Computed values

r²SCAN gives monoclinic Ca2PdGe2 (space group C2/m, No. 12) a partial DOS of Ca 3d states at EF per eV and Ca atom of 0.24, a partial DOS of Pd 4d states at EF per eV and Pd atom of 0.24, a partial DOS of Ge 4s states at EF per eV and Ge atom of 0.019 and a partial DOS of Ge 4p states at EF per eV and Ge atom of 0.44.
r²SCAN gives CePt2AlSi (space group P4/nmm) a partial DOS of Ce 5d states at EF per eV and Ce atom of 0.68, a partial DOS of Ce 4f states at EF per eV and Ce atom of 0.93, a partial DOS of Pt 5d states at EF per eV and Pt atom of 0.31, a partial DOS of Al 3p states at EF per eV and Al atom of 0.42 and a partial DOS of Si 3p states at EF per eV and Si atom of 0.40.
r²SCAN predicts that orthorhombic LaRu2Al3 (space group Cmcm, No. 63) has a partial DOS of La 5d states at EF per eV and La atom of 0.74, a partial DOS of La 4f states at EF per eV and La atom of 0.084, a partial DOS of Ru 4d states at EF per eV and Ru atom of 0.93 and a partial DOS of Al 3p states at EF per eV and Al atom of 0.29.
r²SCAN gives tetragonal TbCo9Si2 (space group I41/amd, No. 141) a partial DOS of Tb 5d states at EF per eV and Tb atom of 0.53, a partial DOS of Co 3d states at EF per eV and Co atom of 0.72 and a partial DOS of Si 3p states at EF per eV and Si atom of 0.36.
r²SCAN gives cubic Zr6Ni16Al7 (space group Fm-3m, No. 225) a partial DOS of Zr 4d states at EF per eV and Zr atom of 0.85, a partial DOS of Ni 3d states at EF per eV and Ni atom of 0.60 and a partial DOS of Al 3p states at EF per eV and Al atom of 0.43.
r²SCAN predicts that tetragonal NiRh3Ga2 (space group P4/mmm, No. 123) has a partial DOS of Ni 3d states at EF per eV and Ni atom of 0.95, a partial DOS of Rh 4d states at EF per eV and Rh atom of 0.44, a partial DOS of Ga 4s states at EF per eV and Ga atom of 0.011 and a partial DOS of Ga 4p states at EF per eV and Ga atom of 0.080.
r²SCAN predicts that tetragonal Y5Ir4Sn (space group P4/mmm, No. 123) has a partial DOS of Y 4d states at EF per eV and Y atom of 0.23, a partial DOS of Ir 5d states at EF per eV and Ir atom of 0.31, a partial DOS of Sn 5s states at EF per eV and Sn atom of 0.048 and a partial DOS of Sn 5p states at EF per eV and Sn atom of 0.28.
r²SCAN predicts that Fe3GeC (space group Cmcm) has a partial DOS of Fe 3d states at EF per eV and Fe atom of 0.46, a partial DOS of Ge 4s states at EF per eV and Ge atom of 0.025, a partial DOS of Ge 4p states at EF per eV and Ge atom of 0.099 and a partial DOS of C 2p states at EF per eV and C atom of 0.23.
r²SCAN predicts that hexagonal GdYO2 (space group P63/mmc, No. 194) has a partial DOS of Gd 5d states at EF per eV and Gd atom of 0.22, a partial DOS of Gd 4f states at EF per eV and Gd atom of 0.014, a partial DOS of Y 4d states at EF per eV and Y atom of 0.016 and a partial DOS of O 2p states at EF per eV and O atom of 0.003.
r²SCAN predicts that V6MnRu5 (space group Immm) has a partial DOS of V 3d states at EF per eV and V atom of 1.15, a partial DOS of Mn 3d states at EF per eV and Mn atom of 0.73 and a partial DOS of Ru 4d states at EF per eV and Ru atom of 0.60.
r²SCAN gives monoclinic MgAg2Ga2 (space group C2/m, No. 12) a partial DOS of Ag 4d states at EF per eV and Ag atom of 0.057, a partial DOS of Ga 4s states at EF per eV and Ga atom of 0.098 and a partial DOS of Ga 4p states at EF per eV and Ga atom of 0.45.
r²SCAN gives rhombohedral V2RhC (space group R3m, No. 160) a partial DOS of V 3d states at EF per eV and V atom of 0.82, a partial DOS of Rh 4d states at EF per eV and Rh atom of 0.60 and a partial DOS of C 2p states at EF per eV and C atom of 0.082.
r²SCAN predicts that monoclinic La2Sc3Ga4 (space group P21/c, No. 14) has a partial DOS of La 5d states at EF per eV and La atom of 0.59, a partial DOS of La 4f states at EF per eV and La atom of 0.060, a partial DOS of Sc 3d states at EF per eV and Sc atom of 0.67, a partial DOS of Ga 4s states at EF per eV and Ga atom of 0.012 and a partial DOS of Ga 4p states at EF per eV and Ga atom of 0.44.
r²SCAN gives cubic CaThRh4 (space group F-43m, No. 216) a partial DOS of Ca 3d states at EF per eV and Ca atom of 0.13, a partial DOS of Th 6d states at EF per eV and Th atom of 0.59, a partial DOS of Th 5f states at EF per eV and Th atom of 0.092 and a partial DOS of Rh 4d states at EF per eV and Rh atom of 0.49.
r²SCAN gives orthorhombic Pd2In2Sn (space group Pmmn, No. 59) a partial DOS of Pd 4d states at EF per eV and Pd atom of 0.15, a partial DOS of In 5s states at EF per eV and In atom of 0.058, a partial DOS of In 5p states at EF per eV and In atom of 0.26, a partial DOS of Sn 5s states at EF per eV and Sn atom of 0.053 and a partial DOS of Sn 5p states at EF per eV and Sn atom of 0.33.
r²SCAN predicts that LaCu2As2O4Te2 (space group C2/m) has a partial DOS of Te 5s states at EF per eV and Te atom of 0.009 and a partial DOS of Te 5p states at EF per eV and Te atom of 0.60.
r²SCAN gives cubic Sr3Pd4Ge4 (space group I-43m, No. 217) a partial DOS of Sr 4d states at EF per eV and Sr atom of 0.49, a partial DOS of Pd 4d states at EF per eV and Pd atom of 0.39, a partial DOS of Ge 4s states at EF per eV and Ge atom of 0.036 and a partial DOS of Ge 4p states at EF per eV and Ge atom of 0.68.
r2SCAN+rVV10 predicts that 1T-NbS2 (space group P-3m1, No. 164) has a partial DOS of Nb 4d states at EF per eV and Nb atom of 1.36 and a partial DOS of S 3p states at EF per eV and S atom of 0.24.
r²SCAN gives monoclinic Hf2Ti2N3 (space group C2/m, No. 12) a partial DOS of Hf 5d states at EF per eV and Hf atom of 0.39, a partial DOS of Ti 3d states at EF per eV and Ti atom of 0.86 and a partial DOS of N 2p states at EF per eV and N atom of 0.11.
r²SCAN gives Mg5Ag4Zn2 (space group P-1) a partial DOS of Ag 4d states at EF per eV and Ag atom of 0.027 and a partial DOS of Zn 3d states at EF per eV and Zn atom of 0.004.
r²SCAN gives CaIrZnGa (space group Amm2) a partial DOS of Ca 3d states at EF per eV and Ca atom of 0.23, a partial DOS of Ir 5d states at EF per eV and Ir atom of 0.38, a partial DOS of Zn 3d states at EF per eV and Zn atom of 0.010, a partial DOS of Ga 4s states at EF per eV and Ga atom of 0.048 and a partial DOS of Ga 4p states at EF per eV and Ga atom of 0.46.
r²SCAN gives tetragonal Ta3Nb4Rh (space group P4/mmm, No. 123) a partial DOS of Ta 5d states at EF per eV and Ta atom of 0.85, a partial DOS of Nb 4d states at EF per eV and Nb atom of 0.90 and a partial DOS of Rh 4d states at EF per eV and Rh atom of 0.48.
r²SCAN gives VRhIr2 (space group Cmcm) a partial DOS of V 3d states at EF per eV and V atom of 0.31, a partial DOS of Rh 4d states at EF per eV and Rh atom of 0.34 and a partial DOS of Ir 5d states at EF per eV and Ir atom of 0.39.
r²SCAN gives orthorhombic Y6Pt2Al (space group Immm, No. 71) a partial DOS of Y 4d states at EF per eV and Y atom of 0.83, a partial DOS of Pt 5d states at EF per eV and Pt atom of 0.11 and a partial DOS of Al 3p states at EF per eV and Al atom of 0.24.
r²SCAN predicts that orthorhombic Mg3Cu4P4 (space group Immm, No. 71) has a partial DOS of Cu 3d states at EF per eV and Cu atom of 0.11 and a partial DOS of P 3p states at EF per eV and P atom of 0.36.
r²SCAN gives tetragonal SrIrCuGe2 (space group I-4m2, No. 119) a partial DOS of Sr 4d states at EF per eV and Sr atom of 0.37, a partial DOS of Ir 5d states at EF per eV and Ir atom of 0.69, a partial DOS of Cu 3d states at EF per eV and Cu atom of 0.16, a partial DOS of Ge 4s states at EF per eV and Ge atom of 0.046 and a partial DOS of Ge 4p states at EF per eV and Ge atom of 0.38.
r²SCAN predicts that tetragonal La2AgZn4Ge3 (space group P-4m2, No. 115) has a partial DOS of La 5d states at EF per eV and La atom of 0.45, a partial DOS of La 4f states at EF per eV and La atom of 0.062, a partial DOS of Ag 4d states at EF per eV and Ag atom of 0.035, a partial DOS of Zn 3d states at EF per eV and Zn atom of 0.006, a partial DOS of Ge 4s states at EF per eV and Ge atom of 0.020 and a partial DOS of Ge 4p states at EF per eV and Ge atom of 0.13.
r²SCAN predicts that orthorhombic Rh2Pt (space group Pnma, No. 62) has a partial DOS of Rh 4d states at EF per eV and Rh atom of 1.65 and a partial DOS of Pt 5d states at EF per eV and Pt atom of 1.08.
r²SCAN gives tetragonal Ag2CuGaS4 (space group I-4, No. 82) a partial DOS of Ag 4d states at EF per eV and Ag atom of 0.51, a partial DOS of Cu 3d states at EF per eV and Cu atom of 1.07, a partial DOS of Ga 4s states at EF per eV and Ga atom of 0.011, a partial DOS of Ga 4p states at EF per eV and Ga atom of 0.050 and a partial DOS of S 3p states at EF per eV and S atom of 1.03.
r²SCAN gives tetragonal Ba2CaIn3Sn4 (space group P-4m2, No. 115) a partial DOS of Ba 5d states at EF per eV and Ba atom of 0.47, a partial DOS of Ca 3d states at EF per eV and Ca atom of 0.42, a partial DOS of In 5s states at EF per eV and In atom of 0.19, a partial DOS of In 5p states at EF per eV and In atom of 0.34, a partial DOS of Sn 5s states at EF per eV and Sn atom of 0.10 and a partial DOS of Sn 5p states at EF per eV and Sn atom of 0.33.
r²SCAN predicts that orthorhombic La2Ni5Ga4 (space group Fmmm, No. 69) has a partial DOS of La 5d states at EF per eV and La atom of 0.87, a partial DOS of La 4f states at EF per eV and La atom of 0.083, a partial DOS of Ni 3d states at EF per eV and Ni atom of 0.55, a partial DOS of Ga 4s states at EF per eV and Ga atom of 0.040 and a partial DOS of Ga 4p states at EF per eV and Ga atom of 0.41.
r2SCAN+rVV10 gives tetragonal BaCuAgSb2 (space group P4/nmm, No. 129) a partial DOS of Ba 5d states at EF per eV and Ba atom of 0.19, a partial DOS of Cu 3d states at EF per eV and Cu atom of 0.17, a partial DOS of Ag 4d states at EF per eV and Ag atom of 0.097, a partial DOS of Sb 5s states at EF per eV and Sb atom of 0.030 and a partial DOS of Sb 5p states at EF per eV and Sb atom of 0.55.